Simulation summary

r²SCAN+U run on LaCuNb2O7Cl (Pbam, orthorhombic) finished: average Bader volume per La atom = 17.0 Å^3, average Bader volume per Cu atom = 11.7 Å^3, average Bader volume per Nb atom = 9.4 Å^3, average Bader volume per O atom = 14.3 Å^3, average Bader volume per Cl atom = 29.4 Å^3
r²SCAN+rVV10 run on CrPoBr (P3m1) finished: average Bader volume per Cr atom = 12.5 Å^3, average Bader volume per Po atom = 38.4 Å^3, average Bader volume per Br atom = 32.5 Å^3
DFT (r2SCAN) run on intermetallic Hf2RuRh (Fm-3m, cubic) finished: average Bader volume per Hf atom = 13.1 Å^3, average Bader volume per Ru atom = 21.3 Å^3, average Bader volume per Rh atom = 20.6 Å^3
r²SCAN+U run on LiFeGe2O6 (C2/c, monoclinic) finished: average Bader volume per Li atom = 3.5 Å^3, average Bader volume per Fe atom = 7.7 Å^3, average Bader volume per Ge atom = 7.5 Å^3, average Bader volume per O atom = 14.6 Å^3
DFT (r2SCAN) run on potassium strontium niobium oxide KSr2NbO5 (Immm, orthorhombic) finished: average Bader volume per K atom = 20.0 Å^3, average Bader volume per Sr atom = 17.3 Å^3, average Bader volume per Nb atom = 8.9 Å^3, average Bader volume per O atom = 15.8 Å^3
r²SCAN+U run on manganese zirconium tin oxide MnZrSnO6 (P4_2nm, tetragonal) finished: average Bader volume per Mn atom = 6.8 Å^3, average Bader volume per Zr atom = 10.0 Å^3, average Bader volume per Sn atom = 9.9 Å^3, average Bader volume per O atom = 12.6 Å^3
DFT (r2SCAN) run on intermetallic TiNi2Pd (P4/mmm, tetragonal) finished: average Bader volume per Ti atom = 9.1 Å^3, average Bader volume per Ni atom = 12.4 Å^3, average Bader volume per Pd atom = 16.3 Å^3
DFT (r2SCAN) run on intermetallic MgTa2Pt9 (P4/mmm, tetragonal) finished: average Bader volume per Mg atom = 5.2 Å^3, average Bader volume per Ta atom = 11.6 Å^3, average Bader volume per Pt atom = 17.5 Å^3
DFT (r2SCAN) run on mercury cadmium hydride Hg7CdH12 (P-1, triclinic) finished: average Bader volume per Hg atom = 33.3 Å^3, average Bader volume per Cd atom = 24.7 Å^3, average Bader volume per H atom = 8.0 Å^3
r²SCAN+rVV10 run on Tl2CeSb2Se6 (C2/m) finished: average Bader volume per Tl atom = 31.5 Å^3, average Bader volume per Ce atom = 19.9 Å^3, average Bader volume per Sb atom = 22.1 Å^3, average Bader volume per Se atom = 34.1 Å^3
DFT (r2SCAN) run on platinum gallium phosphide Pt5GaP (P4/mmm, tetragonal) finished: average Bader volume per Pt atom = 16.9 Å^3, average Bader volume per Ga atom = 10.4 Å^3, average Bader volume per P atom = 10.8 Å^3
r²SCAN+rVV10 run on SbS2 (C2/m, monoclinic) finished: average Bader volume per Sb atom = 22.2 Å^3, average Bader volume per S atom = 24.8 Å^3
DFT (r2SCAN) run on intermetallic Ba4Cu3Ag (Pmm2, orthorhombic) finished: average Bader volume per Ba atom = 36.2 Å^3, average Bader volume per Cu atom = 32.0 Å^3, average Bader volume per Ag atom = 36.8 Å^3
DFT (r2SCAN) run on Mo4GaAlC2 (P-6m2) finished: average Bader volume per Mo atom = 14.8 Å^3, average Bader volume per Ga atom = 16.0 Å^3, average Bader volume per Al atom = 12.6 Å^3, average Bader volume per C atom = 9.0 Å^3
DFT (r2SCAN) run on ytterbium palladium germanide YbPdGe2 (Immm, orthorhombic) finished: average Bader volume per Yb atom = 16.3 Å^3, average Bader volume per Pd atom = 20.3 Å^3, average Bader volume per Ge atom = 20.3 Å^3
DFT (r2SCAN) run on intermetallic Hf2FePd9 (P4/mmm, tetragonal) finished: average Bader volume per Hf atom = 12.3 Å^3, average Bader volume per Fe atom = 11.3 Å^3, average Bader volume per Pd atom = 16.5 Å^3
DFT (r2SCAN) run on HfNbGe2Sb2 (P4mm, tetragonal) finished: average Bader volume per Hf atom = 14.5 Å^3, average Bader volume per Nb atom = 15.4 Å^3, average Bader volume per Ge atom = 19.0 Å^3, average Bader volume per Sb atom = 25.8 Å^3
DFT (r2SCAN) run on HfZrRhIr (F-43m) finished: average Bader volume per Hf atom = 13.1 Å^3, average Bader volume per Zr atom = 12.8 Å^3, average Bader volume per Rh atom = 20.2 Å^3, average Bader volume per Ir atom = 24.1 Å^3
DFT (r2SCAN) run on Cu3AsSeS3 (Cm) finished: average Bader volume per Cu atom = 13.7 Å^3, average Bader volume per As atom = 16.8 Å^3, average Bader volume per Se atom = 25.8 Å^3, average Bader volume per S atom = 22.5 Å^3
r²SCAN+U run on lanthanum manganese chromium oxide La2MnCrO6 (P-1, triclinic) finished: average Bader volume per La atom = 17.4 Å^3, average Bader volume per Mn atom = 7.5 Å^3, average Bader volume per Cr atom = 7.4 Å^3, average Bader volume per O atom = 11.8 Å^3
DFT (r2SCAN) run on barium yttrium zinc oxide BaY2ZnO5 (Pnma, orthorhombic) finished: average Bader volume per Ba atom = 22.9 Å^3, average Bader volume per Y atom = 12.1 Å^3, average Bader volume per Zn atom = 9.4 Å^3, average Bader volume per O atom = 13.6 Å^3
DFT (r2SCAN) run on intermetallic Pd9Ag2Au (P4/mmm, tetragonal) finished: average Bader volume per Pd atom = 15.4 Å^3, average Bader volume per Ag atom = 14.8 Å^3, average Bader volume per Au atom = 17.1 Å^3
DFT (r2SCAN) run on CeAuN (P4/nmm) finished: average Bader volume per Ce atom = 17.4 Å^3, average Bader volume per Au atom = 26.6 Å^3, average Bader volume per N atom = 12.8 Å^3
r²SCAN+U run on MgMn5Ti(PO4)6 (P1, triclinic) finished: average Bader volume per Mg atom = 4.9 Å^3, average Bader volume per Mn atom = 9.9 Å^3, average Bader volume per Ti atom = 7.2 Å^3, average Bader volume per P atom = 2.8 Å^3, average Bader volume per O atom = 15.3 Å^3